harmonic transition-state theory on optB88-vdW//rev-vdW-DF2 run on the reaction CH3OH* → CH3* + OH* on Mo(110) precovered with 5.3 Cl per nm², 1.12 nm² cell (remark: the same calculation in rev-vdW-DF2 missed its lab check on clean surfaces' barriers; the layer rearranges into a higher form than its reference, and a lower one may exist; a structure isn't fully relaxed; a lower path, on which other bonds change too, may exist) finished: log10 of the backward rate constant in s⁻¹ (300 °C, per site at unit coverages) = -6.7